Calculated properties

SnGe₂ZnO₄ (space group Pm) by HSE06 => theoretical bandgap energy 1.8 eV
MnPt4Co3Ni (space group Imm2) by PBEsol+DMFT => maximum dynamically screened moment of a d shell in the paramagnetic state 3.666 μB, maximum instantaneous local moment of a d shell 3.818 μB
Cd₅SSe₄ (space group I-4), (100) surface plane, 9.5 Å thick layer by vdW-DF2 => conduction band minimum below the vacuum level 5.0 eV
Sr2Rh4Sn3Sb (space group P-4m2) by r2SCAN => unit cell dimension a 4.580 Å, unit-cell edge length c 10.58 Å
cobalt nickel telluride (CoNi₂Te₂) (space group Ibam), (010) surface plane, 20.7 Å thick layer by r2SCAN => E_vac − EF 4.4 eV
dreyerite (BiVO₄), substitutional Cd on the vanadium site, site fraction 1/6 by WC (remark: doubtful: it includes the strain energy of another functional's geometry) => ΔE_sub 10.6 eV
intermetallic V₃Mo (space group Fm-3m), (110) surface plane, 8.5 Å thick layer by r2SCAN => surface energy 2.7 J m⁻²
Li2Ba2ZrS5 (space group C2/m), (010) surface, 8.0 Å film by rVV10 (remark: doubtful: it includes the strain energy of another functional's geometry) => surface energy 0.7 J m⁻²